Relaxed structures from a DFT study of SiH3Cl adsorbed on Si-terminated PtSi(011) (axes b < a < c) precovered with 17.7 Pt per nm²

They can include metastable forms and reference structures, such as a clean host or a free molecule. Learned potentials proposed many of the starting structures, and made any amorphous part.

A slab (ClH3Pt76Si49), relaxed in rev-vdW-DF2 with the first 48 atoms held:
129
Lattice="13.2958 0 0 -5.9615 11.8844 0 0 0 27.5" pbc="T T F"
Si 6.135 1.099 6
Si 12.101 1.52 6
Si 1.321 4.07 6
Si 7.286 4.491 6
Si -3.494 7.041 6
Si 2.472 7.462 6
Si 4.988 10.012 6
Si -2.342 10.433 6
Pt 3.877 0.831 6.859
Pt 8.06 2.352 6.859
Pt -0.938 3.802 6.859
Pt 3.245 5.323 6.859
Pt 7.544 6.773 6.859
Pt -1.569 8.294 6.859
Pt 2.729 9.744 6.859
Pt 6.912 11.265 6.859
Pt 10.164 0.376 7.21
Pt 1.167 1.826 7.21
Pt 5.35 3.347 7.21
Pt 9.648 4.797 7.21
Pt 0.535 6.318 7.21
Pt 4.834 7.768 7.21
Pt -4.279 9.289 7.21
Pt 0.019 10.739 7.21
Si 7.906 0.108 8.069
Si 10.422 2.658 8.069
Si 3.091 3.079 8.069
Si 5.607 5.629 8.069
Si -1.723 6.051 8.069
Si 0.793 8.601 8.069
Si 6.758 9.022 8.069
Si -4.021 11.572 8.069
Si 4.608 0.151 9.099
Si 7.124 2.701 9.099
Si -0.206 3.122 9.099
Si 2.31 5.672 9.099
Si 8.275 6.093 9.099
Si -2.505 8.643 9.099
Si 3.461 9.065 9.099
Si 5.977 11.615 9.099
Pt 0.567 0.984 9.958
Pt 4.866 2.433 9.958
Pt 9.049 3.955 9.958
Pt 0.051 5.405 9.958
Pt 4.234 6.926 9.958
Pt 8.533 8.376 9.958
Pt -0.58 9.897 9.958
Pt 3.719 11.347 9.958
Pt 2.16 3.433 10.227
Pt 1.524 7.893 10.237
Pt 5.833 9.373 10.237
Pt 6.942 0.459 10.254
Pt 11.148 1.95 10.26
Pt 6.349 4.945 10.301
Pt -2.688 6.396 10.259
Pt -3.29 10.883 10.289
Si 2.926 1.274 11.146
Si 8.886 1.687 11.13
Si -1.949 4.262 11.099
Si -0.76 7.639 11.116
Si 1.72 10.201 11.069
Si 4.116 4.626 11.189
Si 6.587 7.215 11.193
Si 7.782 10.572 11.212
Si 5.544 1.69 12.236
Si 0.779 4.633 12.209
Si 4.448 10.605 12.215
Si -0.454 1.212 12.337
Si 8.028 4.293 12.29
Si 3.236 7.15 12.303
Si 9.167 7.638 12.272
Si -1.585 10.187 12.267
Pt 1.524 2.417 12.762
Pt 5.198 8.399 12.803
Pt 0.822 6.985 12.867
Pt 10.455 1.042 12.984
Pt 10.051 5.47 13.033
Pt 0.441 11.381 12.99
Pt 5.689 3.957 13.124
Pt 2.473 9.407 13.126
Pt -3.931 9.92 13.122
Pt 7.809 2.006 13.232
Pt -1.195 3.48 13.173
Pt 3.052 4.973 13.243
Pt 3.679 0.497 13.28
Pt -1.811 7.943 13.252
Pt 6.697 10.918 13.268
Pt 7.271 6.469 13.375
Si 9.792 3.275 14.14
Si 0.173 9.189 14.19
Si 2.702 11.685 14.243
Si -0.948 5.769 14.297
Si 4.378 2.461 14.649
Si 8.032 8.492 14.661
Pt 0.137 1.296 14.894
Si 5.391 5.657 14.907
Pt 3.656 7.389 14.877
Si -3.971 11.739 14.909
Pt 2.196 3.213 15.277
Pt 1.455 5.822 15.335
Pt 5.877 9.175 15.328
Pt 5.214 11.801 15.476
Pt -0.331 3.975 15.83
Pt -3.297 7.693 15.755
Pt 3.327 9.985 15.846
Pt 6.339 1.757 15.88
Pt 0.781 11.004 15.908
Pt 8.438 3.341 16.034
Pt 10.441 5.064 16.011
Pt 4.287 0.058 16.12
Pt 7.978 6 16.103
Pt 1.296 8.32 16.06
Pt -1.191 9.295 16.142
Pt 8.786 0.728 16.368
Pt 10.933 2.377 16.432
Pt -0.813 6.7 16.432
Pt 3.622 5.171 16.59
Pt -3.596 10.193 16.618
Pt 6.092 4.268 16.697
Pt 5.587 6.968 16.877
Pt 7.218 11.097 16.996
Pt 1.96 0.99 17.084
Pt 4.087 2.587 17.054
Pt 7.769 8.444 17.17
H 10.864 3.935 17.289
Si 12.23 1.121 17.882
H 7.073 9.758 18.116
Cl 0.581 2.398 18.646
H 11.574 0.835 19.198

A slab (ClH3Pt76Si49), relaxed in rev-vdW-DF2 with the first 48 atoms held:
129
Lattice="13.2958 0 0 -5.9615 11.8844 0 0 0 27.5" pbc="T T F"
Si 6.135 1.099 6
Si 12.101 1.52 6
Si 1.321 4.07 6
Si 7.286 4.491 6
Si -3.494 7.041 6
Si 2.472 7.462 6
Si 4.988 10.012 6
Si -2.342 10.433 6
Pt 3.877 0.831 6.859
Pt 8.06 2.352 6.859
Pt -0.938 3.802 6.859
Pt 3.245 5.323 6.859
Pt 7.544 6.773 6.859
Pt -1.569 8.294 6.859
Pt 2.729 9.744 6.859
Pt 6.912 11.265 6.859
Pt 10.164 0.376 7.21
Pt 1.167 1.826 7.21
Pt 5.35 3.347 7.21
Pt 9.648 4.797 7.21
Pt 0.535 6.318 7.21
Pt 4.834 7.768 7.21
Pt -4.279 9.289 7.21
Pt 0.019 10.739 7.21
Si 7.906 0.108 8.069
Si 10.422 2.658 8.069
Si 3.091 3.079 8.069
Si 5.607 5.629 8.069
Si -1.723 6.051 8.069
Si 0.793 8.601 8.069
Si 6.758 9.022 8.069
Si -4.021 11.572 8.069
Si 4.608 0.151 9.099
Si 7.124 2.701 9.099
Si -0.206 3.122 9.099
Si 2.31 5.672 9.099
Si 8.275 6.093 9.099
Si -2.505 8.643 9.099
Si 3.461 9.065 9.099
Si 5.977 11.615 9.099
Pt 0.567 0.984 9.958
Pt 4.866 2.433 9.958
Pt 9.049 3.955 9.958
Pt 0.051 5.405 9.958
Pt 4.234 6.926 9.958
Pt 8.533 8.376 9.958
Pt -0.58 9.897 9.958
Pt 3.719 11.347 9.958
Pt 11.152 1.951 10.237
Pt 2.167 3.431 10.236
Pt 5.828 9.376 10.227
Pt 6.94 0.454 10.26
Pt 6.34 4.94 10.289
Pt -2.687 6.402 10.254
Pt 1.518 7.893 10.26
Pt -3.279 10.888 10.302
Si 8.868 1.697 11.117
Si -1.948 4.26 11.068
Si 6.595 7.216 11.147
Si -0.743 7.629 11.131
Si 1.718 10.204 11.098
Si 2.922 1.273 11.194
Si 4.115 4.63 11.21
Si 7.783 10.569 11.187
Si 0.781 4.663 12.215
Si 9.212 7.632 12.237
Si 4.445 10.576 12.209
Si -0.433 1.208 12.301
Si 5.501 1.697 12.273
Si 8.044 4.246 12.267
Si 3.211 7.155 12.337
Si -1.602 10.237 12.291
Pt 1.529 2.456 12.801
Pt 5.19 8.359 12.759
Pt 10.448 1.044 12.866
Pt 10.07 5.439 12.99
Pt 0.825 6.984 12.985
Pt 0.423 11.413 13.034
Pt -1.194 3.466 13.126
Pt 5.699 3.981 13.121
Pt -3.939 9.898 13.125
Pt -1.82 7.951 13.232
Pt 2.472 9.423 13.172
Pt 6.72 10.916 13.242
Pt 7.818 2.002 13.254
Pt 3.031 4.976 13.266
Pt 7.348 6.44 13.283
Pt 3.605 0.528 13.379
Si 0.163 9.218 14.14
Si 9.802 3.247 14.191
Si -0.967 5.741 14.241
Si 2.72 11.711 14.297
Si 4.369 2.551 14.66
Si 8.052 8.402 14.652
Pt -0.013 1.449 14.876
Si 5.659 5.797 14.91
Pt 3.806 7.236 14.895
Si -4.243 11.598 14.904
Pt 2.213 3.233 15.322
Pt 5.867 9.153 15.271
Pt 5.122 11.763 15.334
Pt 1.55 5.858 15.476
Pt 6.333 1.751 15.758
Pt -0.339 4.043 15.847
Pt 3.338 9.916 15.829
Pt 10.41 5.061 15.909
Pt -3.29 7.698 15.894
Pt -1.191 9.284 16.035
Pt 0.814 11.006 16.008
Pt 4.312 0.058 16.106
Pt 10.925 2.378 16.059
Pt 8.438 3.353 16.142
Pt 7.954 6 16.123
Pt 8.817 0.758 16.432
Pt -0.841 6.67 16.363
Pt 1.305 8.318 16.429
Pt 6.031 4.251 16.62
Pt 7.288 11.114 16.59
Pt -3.538 10.213 16.696
Pt 1.919 1.027 16.873
Pt 3.55 5.155 17.005
Pt 5.626 6.932 17.087
Pt 7.752 8.53 17.056
Pt 4.101 2.502 17.167
H 1.237 9.876 17.286
Si 2.595 7.063 17.885
H 3.409 3.812 18.121
Cl 4.245 8.338 18.648
H 1.932 6.789 19.202

A slab (ClH3Pt76Si49), relaxed in rev-vdW-DF2 with the first 48 atoms held:
129
Lattice="13.2958 0 0 -5.9615 11.8844 0 0 0 27.5" pbc="T T F"
Si 6.135 1.099 6
Si 12.101 1.52 6
Si 1.321 4.07 6
Si 7.286 4.491 6
Si -3.494 7.041 6
Si 2.472 7.462 6
Si 4.988 10.012 6
Si -2.342 10.433 6
Pt 3.877 0.831 6.859
Pt 8.06 2.352 6.859
Pt -0.938 3.802 6.859
Pt 3.245 5.323 6.859
Pt 7.544 6.773 6.859
Pt -1.569 8.294 6.859
Pt 2.729 9.744 6.859
Pt 6.912 11.265 6.859
Pt 10.164 0.376 7.21
Pt 1.167 1.826 7.21
Pt 5.35 3.347 7.21
Pt 9.648 4.797 7.21
Pt 0.535 6.318 7.21
Pt 4.834 7.768 7.21
Pt -4.279 9.289 7.21
Pt 0.019 10.739 7.21
Si 7.906 0.108 8.069
Si 10.422 2.658 8.069
Si 3.091 3.079 8.069
Si 5.607 5.629 8.069
Si -1.723 6.051 8.069
Si 0.793 8.601 8.069
Si 6.758 9.022 8.069
Si -4.021 11.572 8.069
Si 4.608 0.151 9.099
Si 7.124 2.701 9.099
Si -0.206 3.122 9.099
Si 2.31 5.672 9.099
Si 8.275 6.093 9.099
Si -2.505 8.643 9.099
Si 3.461 9.065 9.099
Si 5.977 11.615 9.099
Pt 0.567 0.984 9.958
Pt 4.866 2.433 9.958
Pt 9.049 3.955 9.958
Pt 0.051 5.405 9.958
Pt 4.234 6.926 9.958
Pt 8.533 8.376 9.958
Pt -0.58 9.897 9.958
Pt 3.719 11.347 9.958
Pt 2.163 3.429 10.227
Pt 1.521 7.897 10.241
Pt 5.831 9.368 10.23
Pt 6.94 0.461 10.258
Pt 11.149 1.954 10.252
Pt 6.35 4.944 10.305
Pt -2.689 6.403 10.257
Pt -3.284 10.886 10.308
Si 8.879 1.694 11.13
Si -1.945 4.265 11.089
Si -0.762 7.646 11.125
Si 1.72 10.206 11.08
Si 2.929 1.272 11.184
Si 4.116 4.626 11.186
Si 6.593 7.214 11.197
Si 7.78 10.565 11.2
Si 0.8 4.658 12.21
Si 4.452 10.601 12.209
Si -0.437 1.247 12.298
Si 5.507 1.665 12.256
Si 8.021 4.269 12.284
Si 3.231 7.181 12.303
Si 9.164 7.608 12.268
Si -1.621 10.201 12.283
Pt 1.549 2.453 12.781
Pt 5.21 8.401 12.789
Pt 10.451 1.046 12.928
Pt 0.819 6.999 12.884
Pt 10.041 5.433 12.995
Pt 0.408 11.373 12.99
Pt 5.694 3.933 13.131
Pt 2.476 9.428 13.143
Pt -3.96 9.884 13.149
Pt -1.178 3.491 13.153
Pt 3.088 5.011 13.247
Pt 6.715 10.97 13.243
Pt 7.817 2.006 13.255
Pt -1.821 7.946 13.262
Pt 3.613 0.488 13.363
Pt 7.266 6.433 13.383
Si 9.798 3.269 14.208
Si 0.162 9.203 14.201
Si -0.955 5.787 14.289
Si 2.679 11.728 14.275
Si 4.396 2.438 14.674
Si 8.056 8.38 14.686
Pt 0.072 1.492 14.888
Si 5.354 5.654 14.893
Pt 3.729 7.451 14.901
Si -4.193 11.624 14.918
Pt 2.247 3.286 15.296
Pt 1.549 5.879 15.346
Pt 5.902 9.232 15.32
Pt 5.23 11.824 15.432
Pt 6.451 1.846 15.799
Pt -3.181 7.791 15.817
Pt -0.282 4.093 15.87
Pt 3.381 10.043 15.852
Pt 10.52 5.148 15.956
Pt 1.377 8.379 16.045
Pt 0.889 11.086 15.952
Pt 4.419 0.129 16.132
Pt 11.002 2.444 16.056
Pt 8.09 6.071 16.134
Pt 8.553 3.431 16.217
Pt -1.069 9.367 16.219
Pt 8.907 0.81 16.408
Pt -0.719 6.75 16.426
Pt 7.402 11.161 16.627
Pt 6.179 4.343 16.68
Pt 3.691 5.245 16.698
Pt -3.431 10.278 16.722
Pt 2.032 1.088 16.881
Pt 5.705 7.021 16.858
Pt 4.18 2.642 17.055
Pt 7.842 8.589 17.067
H 2.749 5.226 18.445
Cl 0.579 3.29 18.932
H 0.538 6.205 18.997
Si 1.497 5.115 19.323
H 1.903 5.104 20.755

A slab (ClH3Pt76Si49), relaxed in rev-vdW-DF2 with the first 48 atoms held:
129
Lattice="13.2958 0 0 -5.9615 11.8844 0 0 0 27.5" pbc="T T F"
Si 6.135 1.099 6
Si 12.101 1.52 6
Si 1.321 4.07 6
Si 7.286 4.491 6
Si -3.494 7.041 6
Si 2.472 7.462 6
Si 4.988 10.012 6
Si -2.342 10.433 6
Pt 3.877 0.831 6.859
Pt 8.06 2.352 6.859
Pt -0.938 3.802 6.859
Pt 3.245 5.323 6.859
Pt 7.544 6.773 6.859
Pt -1.569 8.294 6.859
Pt 2.729 9.744 6.859
Pt 6.912 11.265 6.859
Pt 10.164 0.376 7.21
Pt 1.167 1.826 7.21
Pt 5.35 3.347 7.21
Pt 9.648 4.797 7.21
Pt 0.535 6.318 7.21
Pt 4.834 7.768 7.21
Pt -4.279 9.289 7.21
Pt 0.019 10.739 7.21
Si 7.906 0.108 8.069
Si 10.422 2.658 8.069
Si 3.091 3.079 8.069
Si 5.607 5.629 8.069
Si -1.723 6.051 8.069
Si 0.793 8.601 8.069
Si 6.758 9.022 8.069
Si -4.021 11.572 8.069
Si 4.608 0.151 9.099
Si 7.124 2.701 9.099
Si -0.206 3.122 9.099
Si 2.31 5.672 9.099
Si 8.275 6.093 9.099
Si -2.505 8.643 9.099
Si 3.461 9.065 9.099
Si 5.977 11.615 9.099
Pt 0.567 0.984 9.958
Pt 4.866 2.433 9.958
Pt 9.049 3.955 9.958
Pt 0.051 5.405 9.958
Pt 4.234 6.926 9.958
Pt 8.533 8.376 9.958
Pt -0.58 9.897 9.958
Pt 3.719 11.347 9.958
Pt 11.152 1.951 10.243
Pt 2.166 3.428 10.242
Pt 1.52 7.891 10.243
Pt 5.828 9.377 10.227
Pt 6.941 0.458 10.255
Pt 6.338 4.94 10.285
Pt -2.683 6.404 10.258
Pt -3.283 10.889 10.309
Si 8.881 1.688 11.123
Si -1.941 4.262 11.074
Si 6.596 7.216 11.146
Si -0.755 7.648 11.137
Si 1.719 10.2 11.078
Si 2.913 1.278 11.201
Si 4.112 4.624 11.216
Si 7.776 10.578 11.195
Si 0.799 4.659 12.219
Si 9.219 7.636 12.236
Si 4.453 10.587 12.209
Si -0.41 1.243 12.312
Si 5.503 1.68 12.27
Si 8.05 4.252 12.262
Si 3.218 7.138 12.336
Si -1.615 10.224 12.285
Pt 1.562 2.482 12.835
Pt 5.197 8.369 12.761
Pt 10.461 1.042 12.904
Pt 0.823 6.986 12.91
Pt 10.062 5.445 12.988
Pt 0.409 11.389 12.983
Pt -1.187 3.478 13.135
Pt 5.72 3.96 13.098
Pt 2.475 9.419 13.138
Pt -3.95 9.907 13.128
Pt 7.824 1.998 13.247
Pt 6.707 10.951 13.245
Pt 3.082 4.96 13.312
Pt 7.337 6.452 13.296
Pt -1.812 7.966 13.271
Pt 3.612 0.525 13.377
Si 9.806 3.257 14.197
Si 0.171 9.209 14.215
Si -0.966 5.78 14.274
Si 2.691 11.709 14.27
Si 8.04 8.419 14.639
Si 4.352 2.543 14.682
Si 5.552 5.817 14.816
Pt 0.013 1.457 14.879
Pt 3.722 7.314 14.881
Si -4.209 11.62 14.911
Pt 5.849 9.196 15.282
Pt 1.522 5.825 15.41
Pt 5.147 11.796 15.401
Pt 2.227 3.251 15.457
Pt 6.348 1.789 15.735
Pt -0.337 4.033 15.828
Pt -3.251 7.722 15.835
Pt 3.324 9.975 15.84
Pt 10.443 5.091 15.913
Pt 0.818 11.035 15.917
Pt 4.339 0.078 16.111
Pt 10.915 2.407 16.08
Pt 8.434 3.394 16.14
Pt 7.972 6.033 16.065
Pt 1.329 8.324 16.06
Pt -1.138 9.31 16.204
Pt 8.815 0.774 16.407
Pt -0.778 6.693 16.414
Pt 6.009 4.316 16.537
Pt 7.329 11.118 16.591
Pt -3.503 10.217 16.701
Pt 1.935 1.018 16.902
Pt 3.511 5.232 17.006
Pt 5.612 7.022 16.969
Pt 7.769 8.541 17.024
Pt 4.082 2.555 17.229
H 4.054 6.645 17.791
Si 3.516 4.098 19.09
H 2.14 3.875 19.616
Cl 4.553 2.195 19.66
H 4.308 4.973 19.999

A slab (ClH3Pt76Si49), relaxed in rev-vdW-DF2 with the first 48 atoms held:
129
Lattice="13.2958 0 0 -5.9615 11.8844 0 0 0 27.5" pbc="T T F"
Si 6.135 1.099 6
Si 12.101 1.52 6
Si 1.321 4.07 6
Si 7.286 4.491 6
Si -3.494 7.041 6
Si 2.472 7.462 6
Si 4.988 10.012 6
Si -2.342 10.433 6
Pt 3.877 0.831 6.859
Pt 8.06 2.352 6.859
Pt -0.938 3.802 6.859
Pt 3.245 5.323 6.859
Pt 7.544 6.773 6.859
Pt -1.569 8.294 6.859
Pt 2.729 9.744 6.859
Pt 6.912 11.265 6.859
Pt 10.164 0.376 7.21
Pt 1.167 1.826 7.21
Pt 5.35 3.347 7.21
Pt 9.648 4.797 7.21
Pt 0.535 6.318 7.21
Pt 4.834 7.768 7.21
Pt -4.279 9.289 7.21
Pt 0.019 10.739 7.21
Si 7.906 0.108 8.069
Si 10.422 2.658 8.069
Si 3.091 3.079 8.069
Si 5.607 5.629 8.069
Si -1.723 6.051 8.069
Si 0.793 8.601 8.069
Si 6.758 9.022 8.069
Si -4.021 11.572 8.069
Si 4.608 0.151 9.099
Si 7.124 2.701 9.099
Si -0.206 3.122 9.099
Si 2.31 5.672 9.099
Si 8.275 6.093 9.099
Si -2.505 8.643 9.099
Si 3.461 9.065 9.099
Si 5.977 11.615 9.099
Pt 0.567 0.984 9.958
Pt 4.866 2.433 9.958
Pt 9.049 3.955 9.958
Pt 0.051 5.405 9.958
Pt 4.234 6.926 9.958
Pt 8.533 8.376 9.958
Pt -0.58 9.897 9.958
Pt 3.719 11.347 9.958
Pt 11.152 1.951 10.246
Pt 2.164 3.429 10.232
Pt 1.522 7.894 10.245
Pt 5.831 9.37 10.228
Pt 6.94 0.461 10.256
Pt 6.345 4.944 10.306
Pt -2.688 6.404 10.257
Pt -3.284 10.889 10.312
Si 8.881 1.693 11.125
Si -1.948 4.264 11.075
Si -0.752 7.641 11.128
Si 1.72 10.206 11.079
Si 2.92 1.279 11.188
Si 4.113 4.622 11.202
Si 6.593 7.215 11.186
Si 7.779 10.568 11.198
Si 0.791 4.662 12.21
Si 4.457 10.601 12.207
Si -0.414 1.25 12.306
Si 5.503 1.669 12.264
Si 8.016 4.261 12.28
Si 3.236 7.181 12.308
Si 9.172 7.613 12.259
Si -1.615 10.207 12.28
Pt 1.567 2.475 12.805
Pt 5.219 8.403 12.786
Pt 10.459 1.046 12.918
Pt 0.823 6.995 12.913
Pt 10.041 5.434 12.99
Pt 0.411 11.374 12.988
Pt -1.186 3.48 13.132
Pt 5.679 3.936 13.136
Pt 2.48 9.427 13.141
Pt -3.956 9.884 13.144
Pt 7.818 2.002 13.248
Pt 6.723 10.97 13.245
Pt 3.064 5.012 13.26
Pt -1.821 7.953 13.255
Pt 3.614 0.495 13.359
Pt 7.281 6.432 13.364
Si 9.806 3.258 14.198
Si 0.172 9.204 14.202
Si -0.983 5.794 14.26
Si 2.696 11.727 14.271
Si 4.374 2.445 14.708
Si 8.06 8.379 14.681
Pt 0.078 1.491 14.885
Si 5.397 5.691 14.873
Pt 3.731 7.451 14.89
Si -4.192 11.619 14.908
Pt 5.905 9.233 15.323
Pt 2.233 3.296 15.396
Pt 1.562 5.886 15.412
Pt 5.229 11.827 15.424
Pt 6.449 1.85 15.77
Pt -0.283 4.095 15.814
Pt -3.177 7.788 15.827
Pt 10.525 5.143 15.948
Pt 3.385 10.043 15.854
Pt 0.894 11.09 15.939
Pt 4.423 0.127 16.115
Pt 11.009 2.444 16.056
Pt 8.096 6.074 16.12
Pt 1.379 8.387 16.06
Pt 8.561 3.428 16.205
Pt -1.066 9.369 16.215
Pt 8.907 0.813 16.41
Pt -0.719 6.752 16.396
Pt 3.736 5.248 16.636
Pt 7.405 11.157 16.615
Pt 6.195 4.344 16.651
Pt -3.424 10.277 16.722
Pt 2.032 1.069 16.877
Pt 5.713 7.022 16.857
Pt 4.167 2.655 17.116
Pt 7.848 8.59 17.066
H 7.226 1.327 19.042
H -0.585 11.574 19.109
Cl 4.608 2.442 19.697
Si 6.012 0.862 19.76
H 6.261 0.646 21.209
